First-principles data

r2SCAN+SOC predicts that holes in Cu2WTe4 (I-42m) (remark: The undoped crystal's own electrons and holes change the coefficient by 10 μV/K or more up to 10¹⁸ per cm³ at 600 K and up to 10¹⁹ at 900 K, and the second set's often at heavier doping and lower temperature too. Those values hang on the gap, and on giving electrons and holes the same relaxation time. r2SCAN usually makes a gap too narrow. HSE06 gives these bands a gap of 0.95 eV) has a Seebeck coefficient at 300 K and a carrier concentration of 1e+18 cm⁻³ of 484 μV K⁻¹, a Seebeck coefficient at 300 K and a carrier concentration of 1e+19 cm⁻³ of 292 μV K⁻¹, a Seebeck coefficient at 300 K and a carrier concentration of 1e+20 cm⁻³ of 131 μV K⁻¹ and a Seebeck coefficient at 300 K and a carrier concentration of 1e+21 cm⁻³ of 39 μV K⁻¹.

r2SCAN+SOC gives holes in Ba2B10O17 (P-1) (remark: The holes are so heavy that they may hop rather than move in bands, which the calculation assumes) a Seebeck coefficient at 300 K and a carrier concentration of 1e+18 cm⁻³ of 685 μV K⁻¹, a Seebeck coefficient at 300 K and a carrier concentration of 1e+19 cm⁻³ of 487 μV K⁻¹, a Seebeck coefficient at 300 K and a carrier concentration of 1e+20 cm⁻³ of 290 μV K⁻¹ and a Seebeck coefficient at 300 K and a carrier concentration of 1e+21 cm⁻³ of 107 μV K⁻¹.